Compound; Symmetry; Case; Functional; Result
SrCuIn2Ge; I4mm; in the unit cell of SrAuIn2Ge; DFT-r2SCAN; "phonon-limited basal-plane resistivity at 300 K 11.28 micro-ohm cm; ρ_c (phonon-limited, 300 K) 47.26 micro-ohm cm; λ_ep 0.243; mean free path l_e of conduction electrons at 300 K 18.19 nm"
Sb2OSSe; C2/m; -; BEEF-vdW; volume 25.1 A^3/atom